First-principles data

Task: estimate the SOGGA result for rock-salt ScN [Fm-3m] (+4.5% uniaxial strain along [111]).
Answer: wavenumber of the lowest-lying optical phonon at the Brillouin zone centre (negative if imaginary) 275.0 1/cm

Q: What does r2SCAN meta-GGA give for HfGeO4 [I41/a] (+1.2% biaxial strain in the (001) plane)?
A: The wavenumber of the lowest-lying optical phonon at the Brillouin zone centre (negative if imaginary) is 141.3 1/cm, the mean electronic dielectric constant ε∞ is 4.370, the long-wavelength refractive index n∞ averaged over polarisation directions is 2.090 and the linear birefringence (e-ray index minus o-ray index) is -0.067.

Task: estimate the r2SCAN meta-GGA result for In2Al2N3As [Pm] (-1% biaxial strain in the (001) plane).
Answer: wavenumber of the lowest-lying optical phonon at the Brillouin zone centre (negative if imaginary) 60.60 1/cm

Task: estimate the HSE12s result for intermetallic Ta5Nb [Cmmm, No. 65].
Answer: wavenumber of the lowest-lying optical phonon at the Brillouin zone centre (negative if imaginary) 73.95 1/cm

Task: estimate the r2SCAN meta-GGA result for CrC (chromium carbide) [Cmcm, No. 63].
Answer: wavenumber of the lowest-lying optical phonon at the Brillouin zone centre (negative if imaginary) 169.7 1/cm

Task: estimate the HSE06 hybrid DFT result for MgSb4O8 [P-1, No. 2].
Answer: wavenumber of the lowest-lying optical phonon at the Brillouin zone centre (negative if imaginary) -169.6 1/cm

Task: estimate the DFT-LDA result for Ca2SnGeSe4 [P2/m, No. 10].
Answer: wavenumber of the lowest-lying optical phonon at the Brillouin zone centre (negative if imaginary) 41.91 1/cm

Q: What does r2SCAN meta-GGA give for CdIn2SnN4 (cadmium indium tin nitride) [I-42m, No. 121]?
A: The wavenumber of the lowest-lying optical phonon at the Brillouin zone centre (negative if imaginary) is 110.1 1/cm.